First-principles data

reaction Al(acac)* → Al* + acac* on Al/Cu-terminated η2-CuAl(001) (axes b < c < a), acac: acetylacetonate by rev-vdW-DF2 (remark: DFT didn't follow the whole path) -> transition-state Al–O bond length for the bond being broken 1.79 angstrom, magnitude of the imaginary frequency at the transition state in the rigid-slab approximation 66 cm^-1, E_ZPE(TS) − E_ZPE(IS) 0.00 eV
the reaction Al(C2H5)2(CH3O)* → Al(C2H5)2* + CH3O* on Al-terminated D023-ZrAl3(110) by rev-vdW-DF2 (remark: a reactant or product has no intact minimum) -> transition-state Al–O bond length for the bond being broken 2.56 angstrom, magnitude of the imaginary frequency at the transition state in the rigid-slab approximation 169 cm^-1, net adsorbate charge at the transition state from Bader analysis -1.19 e, E_ZPE(TS) − E_ZPE(IS) -0.03 eV
reaction Al(dmap)(CH3)2* → Al(CH3)2* + dmap* on Cu(111), dmap: 1-dimethylamino-2-propoxide by rev-vdW-DF2 (remark: DFT didn't follow the whole path) -> transition-state Al–O bond length for the bond being broken 2.96 angstrom, magnitude of the imaginary frequency at the transition state in the rigid-slab approximation 100 cm^-1, net adsorbate charge at the transition state from Bader analysis -0.04 e, E_ZPE(TS) − E_ZPE(IS) -0.05 eV